Simulation summary

PBEsol predicts that orthorhombic tantalum disilicide (No. 62) has an optical reflectivity at a wavelength of 589 nm of 40.27 %, an index of refraction n for 589 nm light of 3.900, an imaginary refractive index (589 nm) of 1.451, an index of refraction n for 193 nm light of 1.906 and an imaginary refractive index (193 nm) of 3.551. When TaSi2 (P6222) is measured, the refractive index is 3.607.
r2SCAN predicts that CoNi3Al4 (P4/mmm) has a minimum optical phonon frequency ω_min at the Γ point (imaginary modes negative) of 160.4 cm^-1.
HSEsol gives M'-lutetium tantalate a calculated Eg of 5.59 eV.
optB88-vdW predicts that C11b Cr2Al (I4/mmm) has a volume per atom of 12.5 Å³/atom.
SCAN+rVV10 gives rhombohedral Sn3Cd4S3Se4 (No. 160) a D(E) averaged from about 0.4 eV below to about 0.4 eV above EF of 0.071 states/eV per atom.
r2SCAN+rVV10 gives rhombohedral Ba2AgAl (No. 160) (remark: doubtful: it includes the strain energy of another functional's geometry) an enthalpy of formation of -0.19 eV per atom.
PBEsol predicts that KLi3Ta4O12 (Im-3) (remark: without LO-TO splitting) has an ω_max(Γ) of 875 cm^-1.
MACE-MPA-0 (machine-learned potential) gives tetragonal CoRu2Ni3Si6 (No. 99) an enthalpy of formation of -0.46 eV per atom.